DFT results

Q: What does RPBE ΔSCF on r²SCAN+rVV10 geometries give for a Ta atom (bonded to 4 N, and to 2 Si of the surface) of intact adsorbed Ta(NtBu)(NEt2)3 on bare C54-TiSi2(001) (coverage 0.64 per nm²) (remark: not checked against measurements; the thin slab distorts; the surface is metastable, as it has a lower form; partly dissociated, with a bond stretched by over 18%; at best metastable, as a reacted form is lower; a bond of the surface opens; less sure for a transition metal in a compound)?
A: The core-level Ta 4f7/2 binding-energy shift (relative to Ta bonded to 4 N in gaseous Ta(NtBu)(NEt2)3, after adding the adsorbate-free surface's work function) is -1.12 eV.

Task: estimate the RPBE ΔSCF on r²SCAN+rVV10 geometries result for a surface Ta atom (bonded to 5 N, and to N of the adsorbate; 0.7 Å below the adsorbate-free surface's top heavy atom) beside intact adsorbed trisilylamine on bare cubic TaN(100), distorted (coverage 0.65 per nm²) (remark: its lab check passed, but had no case like this; the thin slab distorts; the surface is metastable, as it has a lower form; the slab is probably too thin, so it may be 0.4 eV off; at best metastable, as a reacted form is lower; a bond of the surface opens).
Answer: E<sub>B</sub>(Ta 4f7/2) − E<sub>B</sub>(substrate Ta 4f7/2) -0.27 eV

Task: estimate the PBEsol ΔSCF on r²SCAN+rVV10 geometries result for a Ta atom (in C8H24N4Ta; bonded to 4 N, and to O of the surface) of the adsorbed product of the step O-H* + Ta(NMe2)5 → O-Ta(NMe2)4* + HNMe2 on (010)-oriented β-Ga<sub>2</sub>O<sub>3</sub> with a hydroxylated surface (terminal OH: 5.8 × 10¹⁴ cm⁻², bridging OH: 5.8 × 10¹⁴ cm⁻²) (surface concentration Γ = 0.73 nm⁻²) (remark: not checked against measurements; the product may have lower forms; less sure for a transition metal in a compound).
Answer: ΔE<sub>B</sub>(Ta 4f7/2) relative to Ta bonded to 5 N in gas-phase PDMAT -0.23 eV

Q: What does r²SCAN ΔSCF on r²SCAN+rVV10 geometries give for a Ta atom (bonded to 4 N) of intact adsorbed Ta(NtBu)(NEt2)3 on bare (010) surface of NiSi (space group Pnma, b < a and b < c) (surface concentration Γ = 0.44 nm⁻²) (remark: not checked against measurements; the thin slab distorts; the surface is metastable, as it has a lower form; less sure for a transition metal in a compound)?
A: The core-level Ta 4f7/2 binding-energy shift (relative to Ta bonded to 4 N in gaseous Ta(NtBu)(NEt2)3, after adding the adsorbate-free surface's work function) is 0.29 eV, the initial-state part of the Ta 4f7/2 shift (relative to Ta bonded to 4 N in gaseous Ta(NtBu)(NEt2)3, after adding the adsorbate-free surface's work function) is 2.04 eV and the final-state (screening) part of the Ta 4f7/2 shift (relative to Ta bonded to 4 N in gaseous Ta(NtBu)(NEt2)3, after adding the adsorbate-free surface's work function) is -1.75 eV.